Computed values

## monoclinic HfO2 (space group P21/c), Li_Hf defect, charge -2, spin 1/2, about C1 symmetry
PBEsol on HSE06 geometries results
remark: this charge is never the stable one
total spin-up minus spin-down population of the Hf atoms: -0.03 electrons
total spin-up minus spin-down population of the Li atoms: 0.00 electrons
total spin-up minus spin-down population of the O atoms: 1.03 electrons